r2SCAN meta-GGA predicts that Cu4Mg2SiGeS8 [Amm2, orthorhombic] has an effective mass of electrons of 0.33 m_0.

DFT-LDA predicts that CsRbNaYCl6 [F-43m] (-2.4% biaxial strain in the (001) plane, other dimensions held) has an effective mass of electrons of 1.20 m_0.

r2SCAN meta-GGA gives B4AlP3As2 [Imm2, orthorhombic] an effective mass of electrons of 0.46 m_0.

r2SCAN+rVV10 gives ruthenium oxide (RuO4) [C2/c, monoclinic] (+2% biaxial strain in the (001) plane, other dimensions held) an effective mass of electrons of 2.32 m_0.

TASK predicts that lithium ytterbium telluride (LiYbTe2) [Imma, orthorhombic] has an effective mass of electrons of 0.34 m_0.

LMBJ predicts that CO2-III (at 2 GPa) has an effective mass of electrons of 1.89 m_0.

AM05 predicts that PbB2Se4 [I422, tetragonal] has an effective mass of electrons of 0.31 m_0.

r2SCAN meta-GGA predicts that Cd6S5Te [R3, rhombohedral] (+1% uniaxial strain along [1-100]) has an effective mass of electrons of 0.14 m_0.

AK13 predicts that K2BaIrO4 [I-4m2] (remark: doubtful) has an effective mass of electrons of 5.80 m_0.

DFT (PBEsol) predicts that magnesium tantalum oxide (MgTa2O6) [P42/mnm, tetragonal] (+3% uniaxial strain along [110]) has an effective mass of electrons of 1.59 m_0.

r2SCAN+D3(BJ) predicts that C24F16N2 [P21/c, monoclinic] has an effective mass of electrons of 6.93 m_0.

DFT (PBEsol) gives PbSbSe2I [C2/m] an effective mass of electrons of 0.23 m_0.

HSE03 gives LaBiH2I4 [C2/m, monoclinic] an effective mass of electrons of 0.52 m_0.

DFT-LDA gives C14H8S2 [P21/c, monoclinic] an effective mass of electrons of 2.17 m_0.

mBEEF predicts that wolframite InTaO4 [P2/c, monoclinic] has an effective mass of electrons of 1.03 m_0.

HISS predicts that PtN2 [Pa-3] (+1.6% biaxial strain in the (001) plane) (remark: doubtful) has an effective mass of electrons of 0.64 m_0.

MS2 gives SbGaO3 [P4mm] an effective mass of electrons of 0.36 m_0.

r2SCAN meta-GGA gives C10H10FeN4O10 [P-1, triclinic] (at 4.5 GPa) an effective mass of electrons of 2.49 m_0.

HISS predicts that BeGePSb [Cc, monoclinic] has an effective mass of electrons of 0.30 m_0.

r2SCAN+D3(BJ) predicts that C12H8AgN5O3 [C2, monoclinic] (at 2 GPa) has an effective mass of electrons of 1.99 m_0.

r2SCAN meta-GGA gives BaMoPO6 [P-31c, trigonal] an effective mass of electrons of 1.34 m_0.

rVV10 predicts that C8H14O4 [P1, triclinic] (+1% biaxial strain in the (010) plane) (remark: doubtful) has an effective mass of electrons of 6.11 m_0.

SCAN predicts that gallium aluminum phosphide (GaAl4P5) [I-4m2, tetragonal] (on the lattice of GaAl4As5) (remark: doubtful) has an effective mass of electrons of 0.29 m_0.

r2SCAN meta-GGA gives BaSrGeAs2 [P21, monoclinic] (+1.5% biaxial strain in the (001) plane) an effective mass of electrons of 0.54 m_0.

r2SCAN meta-GGA gives ScAg3As2O8 [C2/m, monoclinic] (+0.8% biaxial strain in the (100) plane) an effective mass of electrons of 0.38 m_0.

rVV10 predicts that Ga3N2Sb [R32] has an effective mass of electrons of 0.18 m_0.

DFT-LDA predicts that Hf2Sn3S6Se4 [P3m1] (at 1 GPa) has an effective mass of electrons of 0.47 m_0.

r2SCAN+D3(BJ) gives BaSbTe2F [P21/c, monoclinic] an effective mass of electrons of 0.36 m_0.

DFT (PBEsol) predicts that Cd2ZnS2Se [P3m1, trigonal] has an effective mass of electrons of 0.10 m_0.

r2SCAN meta-GGA predicts that InTlF6 [R-3] (on the lattice of InRhF6) has an effective mass of electrons of 0.50 m_0.

SCAN gives indium gallium aluminum phosphide (InGaAlP3) [P3m1, trigonal] an effective mass of electrons of 0.14 m_0.

r2SCAN meta-GGA predicts that monoclinic AgCNS (-1.5% uniaxial strain along [100]) has an effective mass of electrons of 0.66 m_0.